Simulation summary

Q: What does a sum over the Fermi surface (r2SCAN on LDA's structure, without spin-orbit coupling) give for Ge8Rh3Ru3 (C2)?
A: The mean intraband plasma frequency is 2.00 eV, the minimum plasma frequency over all directions is 1.73 eV, the max. eigenvalue of the ωp tensor is 2.32 eV, the √⟨v_F²⟩ is 2.38 10⁵ m/s, the ρλ product is 31.6 10⁻¹⁶ Ω m² and the product of bulk resistivity and mean free path along the most favourable axis is 25.6 10⁻¹⁶ Ω m².

Q: What does r2SCAN, from the Fermi surface give for Fe7N (C2/m)?
A: The mean intraband plasma frequency is 3.32 eV.